Q: What does r²SCAN give for BaPdPtGa [R3m]?
A: The real part of the dielectric function at 633 nm is -4.5 and the ε2 at 633 nm is 9.5.

Task: estimate the r²SCAN result for TmCu2In [Fm-3m].
Answer: real part of the dielectric function at 633 nm 0.30 and ε2 at 633 nm 17

Q: What does r²SCAN give for Ag₃Hf₃S₈ [R-3m]?
A: The real part of the dielectric function at 633 nm is 8.2 and the ε2 at 633 nm is 3.6.

Task: estimate the r²SCAN result for Sc₂BiSe [R3m].
Answer: real part of the dielectric function at 633 nm 5.9 and ε2 at 633 nm 17

Q: What does r²SCAN give for Ni₄BP [P4/mmm]?
A: The real part of the dielectric function at 633 nm is -4.7 and the ε2 at 633 nm is 16.

Task: estimate the r2SCAN+rVV10 result for La6Ge2BiSe3 [C2/m].
Answer: real part of the dielectric function at 633 nm 6.7 and ε2 at 633 nm 7.4

Task: estimate the r²SCAN result for Sc2PtAlS [P4/nmm].
Answer: real part of the dielectric function at 633 nm -2.8 and ε2 at 633 nm 10

Task: estimate the r²SCAN result for Li₂Pd₅Sn [I4/mmm].
Answer: real part of the dielectric function at 633 nm -3.3 and ε2 at 633 nm 18

Task: estimate the r2SCAN+rVV10 result for Ba3LaS4 [Cmmm].
Answer: real part of the dielectric function at 633 nm 2.3 and ε2 at 633 nm 0.55

Q: What does r²SCAN give for YScIr [Pnma]?
A: The real part of the dielectric function at 633 nm is 2.7 and the ε2 at 633 nm is 16.

Task: estimate the r²SCAN result for Sr₃Pd₇Sb₂ [P2/m].
Answer: real part of the dielectric function at 633 nm 0.15 and ε2 at 633 nm 14

Q: What does r²SCAN give for Cr₃Mn₅ [Cmmm]?
A: The real part of the dielectric function at 633 nm is 3.1 and the ε2 at 633 nm is 7.1.

Task: estimate the r²SCAN result for SrRu4Sn6 [I-42m].
Answer: real part of the dielectric function at 633 nm 14 and ε2 at 633 nm 13

Q: What does r²SCAN give for Pd₃Au₂In₈ [Cmmm]?
A: The real part of the dielectric function at 633 nm is -8.3 and the ε2 at 633 nm is 20.

Q: What does r²SCAN give for La₂Ni₃ [Cmce]?
A: The real part of the dielectric function at 633 nm is -2.8 and the ε2 at 633 nm is 26.

Task: estimate the r²SCAN result for Sc2HfZrN4 [P2/m].
Answer: real part of the dielectric function at 633 nm -5.0 and ε2 at 633 nm 0.96